First-principles data

formula; symmetry; system; theory; remark; net magnetic moment of the simulation cell (spin only) [μ_B]; maximum spin magnetic moment on a single atom [μ_B]
antiperovskite Na₃OCl; -; Se_Cl, 1 out of 8; mBJ; -; 1; 0.118
4H-zinc sulfide; -; neutral V_Zn (site 2 of 2), 32 atoms per supercell; DFT (PBE); doubtful: the moment doesn't fit the electron count, so bands are partly filled on this k-mesh; 0.650; 0.078
tetragonal Al₂AsP; P4̄m2, #115; neutral V_P, 64 atoms per supercell; DFT (PBE); -; 1; 0.126
BN; -; Ge substituting for N in a sheet, 1 in 16; DFT-LDA; -; 1; 0.750
trigonal Ga₂AlP₃; P3m1, #156; neutral V_Ga (site 1 of 2), 24 atoms per supercell; DFT (PBEsol); doubtful; 0.000; 0.000
perovskite rubidium manganese fluoride; -; Cu_Mn, 1 out of 8; DFT-LDA; -; 4; 4.309
LiCuPO4; P-1; F substituting for O (site 3 of 8), 1 in 16; PBEsol+U; -; 3; 0.619
tetragonal WMoO₆; P4/nmm, #129; N_O (next to 1 Mo), 1 out of 24; DFT (PBEsol); doubtful: the moment doesn't fit the electron count, so bands are partly filled on this k-mesh; 0.777; 0.159
Pt₄S₄TeSe₃; -; Ga_Pt (next to 3 S and 3 Se) in a sheet, Ga doping level: 8.33%; DFT (PBEsol); doubtful; 0.498; 0.044
AuBr; P42/ncm; S substituting for Br, under +1.2% of biaxial strain in the (001) plane, 1 in 16; r2SCAN meta-GGA; doubtful: the moment doesn't fit the electron count, so bands are partly filled on this k-mesh; 0.880; 0.345
trigonal Li₂SnN₂; P3̄m1, #164; neutral V_Sn, 45 atoms per supercell; r2SCAN meta-GGA; -; 4; 0.389
ZnInAlO4; Imma; Ni substituting for In, 1 in 4; DFT (PBEsol); doubtful: the cell isn't fully relaxed; 1; 0.722
willemite-II silicon nitride; I4̄3d, #220; C_N, 1 out of 16; DFT-LDA; -; 1; 0.479
GaAlAs2; P3m1; neutral Al vacancy (site 2 of 3), 48-atom cell; r2SCAN meta-GGA; doubtful: the moment doesn't fit the electron count, so bands are partly filled on this k-mesh; 1.163; 0.225
MoSSe; P-6m2; P substituting for Se, 1 in 8; r²SCAN+D3(BJ); doubtful; 0.124; 0.020
B2CSe; R3m; P substituting for Se, 1 in 7; r2SCAN meta-GGA; doubtful: the moment doesn't fit the electron count, so bands are partly filled on this k-mesh; 0.555; 0.037